First-principles data

Q: What does DFT (HSE06) give for MoFeMn2O6 in P1?
A: The band gap of the HSE06 run from which G0W0 starts is 1.22 eV.

Task: estimate the DFT (HSE06) result for MnZn3S4 in P3m1 (start: HSE06).
Answer: band gap of the HSE06 run from which G0W0 starts 3.44 eV

Q: What does DFT (HSE06) give for tetragonal spinel Cr2FeO4?
A: The band gap of the HSE06 run from which G0W0 starts is 2.76 eV.

Task: estimate the DFT (HSE06) result for FeLi2F5 in C2/c.
Answer: band gap of the HSE06 run from which G0W0 starts 4.96 eV